La₂Rh₂PdSn₃ (Amm2), -1% biaxial strain parallel to (001) | SevenNet-l3i5 (machine-learned potential) | E_strained − E_unstrained 0.801 meV atom⁻¹ | mean biaxial stress (tension positive) -0.554 GPa
Ga4Al2P3As3 (Pm), +2.4% uniaxial strain along [100] | GFN1-xTB (tight binding) | E_strained − E_unstrained 3.493 meV atom⁻¹ | stress along the uniaxial loading direction (positive for tension) 2.103 GPa
Hg₃Be₅S₇Se (P3m1), +2.4% (101̄0) biaxial strain, out-of-plane dimension fixed | PET-MAD-S 1.6+D3(BJ) (machine-learned potential) | E_strained − E_unstrained 12.07 meV atom⁻¹ | mean biaxial stress (tension positive) 4.195 GPa
indium monoselenide (C2/m), -1% biaxial strain parallel to (100) | PET-MAD-S 1.6+D3(BJ) (machine-learned potential) (remark: doubtful: it relaxed to a cell whose proportions differ from the given one's by over 8%) | E_strained − E_unstrained 1.040 meV atom⁻¹ | mean biaxial stress (tension positive) -0.600 GPa
Sc₅InN₆ (P4/mmm), -1% biaxial strain parallel to (001) | PET-MAD-S 1.6 (machine-learned potential) | E_strained − E_unstrained 3.162 meV atom⁻¹ | mean biaxial stress (tension positive) -4.527 GPa
lead sulfide (Amm2), +1.5% biaxial strain parallel to (001) | PET-OMAD-S (machine-learned potential) (remark: doubtful: it relaxed to a cell whose proportions differ from the given one's by over 8%) | E_strained − E_unstrained 1.068 meV atom⁻¹ | mean biaxial stress (tension positive) 0.383 GPa
Zr6RuRh (I4/mmm), -3.6% biaxial strain in the (001) plane | PET-MAD-S 1.6 (machine-learned potential) | E_strained − E_unstrained 18.45 meV atom⁻¹ | mean biaxial stress (tension positive) -3.796 GPa
MAX-phase Zr₂InN, uniaxially strained by +1% along [0001] | CHGNet 0.3.0 (machine-learned potential) | E_strained − E_unstrained 0.363 meV atom⁻¹ | stress along the uniaxial loading direction (positive for tension) 0.616 GPa
Cd4S2SeTe (P3m1), -3% uniaxial strain along [0001], other dimensions held | DFT (LDA) | E_strained − E_unstrained 6.989 meV atom⁻¹ | stress along the uniaxial loading direction (positive for tension) -2.734 GPa
Hf₂Zr₆ON (Fm3̄m), uniaxially strained by +1% along [110] | SevenNet-0 (machine-learned potential) | E_strained − E_unstrained 0.636 meV atom⁻¹ | stress along the uniaxial loading direction (positive for tension) 1.094 GPa
WNi8 (I4/mmm), +2.4% uniaxial strain along [100] | MEAM (force field) | E_strained − E_unstrained 4.591 meV atom⁻¹ | stress along the uniaxial loading direction (positive for tension) 5.133 GPa
Ca₂PtRhSi₂ (P2₁/m), +1.5% biaxial strain parallel to (001) | PET-OMat-S (machine-learned potential) | E_strained − E_unstrained 3.246 meV atom⁻¹ | mean biaxial stress (tension positive) 1.654 GPa
neptunium (P4/nmm), +3% biaxial strain parallel to (001) | CHGNet 0.3.0 (machine-learned potential) (remark: doubtful: it relaxed to a cell whose proportions differ from the given one's by over 8%) | E_strained − E_unstrained 12.72 meV atom⁻¹ | mean biaxial stress (tension positive) 3.438 GPa
Cr2TaMoC4 (Pmm2), -0.75% uniaxial strain along [010] | MACE-MPA-0 (machine-learned potential) | E_strained − E_unstrained 0.826 meV atom⁻¹ | stress along the uniaxial loading direction (positive for tension) -3.650 GPa
TaNb₁₁ (Immm), +1% biaxial strain parallel to (010) | MACE-MPA-0 (machine-learned potential) | E_strained − E_unstrained 1.743 meV atom⁻¹ | mean biaxial stress (tension positive) 1.387 GPa
Hf₂CrMn₃ (R3̄m), -1.2% biaxial strain parallel to (101̄0) | PET-OMat-S (machine-learned potential) | E_strained − E_unstrained 3.501 meV atom⁻¹ | mean biaxial stress (tension positive) -3.318 GPa
AlN (Fm-3m), -3% uniaxial strain along [110], other dimensions held | PET-MAD-S 1.6 (machine-learned potential) | E_strained − E_unstrained 13.96 meV atom⁻¹ | stress along the uniaxial loading direction (positive for tension) -18.74 GPa
Hf₃ZrNi₄Ga₂Sb₂ (C2), uniaxially strained by -2.4% along [001] | DFT (r2SCAN) | E_strained − E_unstrained 7.718 meV atom⁻¹ | stress along the uniaxial loading direction (positive for tension) -5.841 GPa
Y4Ir7Pb6 (Im-3m), -0.5% uniaxial strain along [001] | PET-MAD-S 1.6 (machine-learned potential) | E_strained − E_unstrained 0.308 meV atom⁻¹ | stress along the uniaxial loading direction (positive for tension) -0.924 GPa
Ga₅Al₃Te₃Se₅ (P3m1), +3.6% [112̄0]/[11̄00] shear strain | rev-vdW-DF2 | E_strained − E_unstrained 3.342 meV atom⁻¹ | τ 1.085 GPa
FePt₂Zn (P4/mmm), +1.2% biaxial strain parallel to (001) | MACE-MPA-0 (machine-learned potential) | E_strained − E_unstrained 2.962 meV atom⁻¹ | mean biaxial stress (tension positive) 2.690 GPa
Sn₄Ge₅Si₅ (R3m), +1% biaxial strain parallel to (0001) | DFT-PBEsol | E_strained − E_unstrained 2.108 meV atom⁻¹ | mean biaxial stress (tension positive) 1.404 GPa
B₆PBi₃Sb₂ (P3m1), uniaxially strained by +2.4% along [11̄00] | SevenNet-0 (machine-learned potential) | E_strained − E_unstrained 3.398 meV atom⁻¹ | stress along the uniaxial loading direction (positive for tension) 2.466 GPa
HgTcF₆ (C2/m), +2.25% [001]/[010] shear strain | rev-vdW-DF2 | E_strained − E_unstrained -0.049 meV atom⁻¹ | τ -0.033 GPa
Sr₂ZrPt₃Sb₄ (P4̄m2), +2.4% (001) biaxial strain, out-of-plane dimension fixed | LDA+SOC (remark: doubtful) | E_strained − E_unstrained 16.23 meV atom⁻¹
cubic antiperovskite Sr₃SnO, +4.5% [110]/[001] shear strain | MACE-MPA-0+D3(BJ) (machine-learned potential) | E_strained − E_unstrained 7.413 meV atom⁻¹ | τ 1.990 GPa
Ge₃As₂Sb (C2/m), +1.5% biaxial strain parallel to (001) | r²SCAN+D3(BJ) | E_strained − E_unstrained 3.002 meV atom⁻¹ | mean biaxial stress (tension positive) 1.391 GPa
AlB₄N₅ (I4̄m2), -1% biaxial strain parallel to (100) | GFN1-xTB (tight binding) | E_strained − E_unstrained 3.240 meV atom⁻¹ | mean biaxial stress (tension positive) -7.659 GPa
TiNi2Si6 (Immm), -2% biaxial strain in the (010) plane | MACE-MPA-0 (machine-learned potential) | E_strained − E_unstrained 4.536 meV atom⁻¹ | mean biaxial stress (tension positive) -2.625 GPa
Ca₄Ag₃Ge (R3̄m), uniaxially strained by +1.6% along [112̄0], zero transverse strain | SevenNet-l3i5 (machine-learned potential) | E_strained − E_unstrained 1.270 meV atom⁻¹ | stress along the uniaxial loading direction (positive for tension) 0.983 GPa
Ba₆SSe₃Te₂ (C2/m), -1.6% biaxial strain parallel to (100) | PET-OMat-S+D3(BJ) (machine-learned potential) | E_strained − E_unstrained 6.119 meV atom⁻¹ | mean biaxial stress (tension positive) -1.704 GPa
CH₃SiNO (Pnma), -2% biaxial strain parallel to (001) | rVV10 | E_strained − E_unstrained 0.575 meV atom⁻¹ | mean biaxial stress (tension positive) -0.400 GPa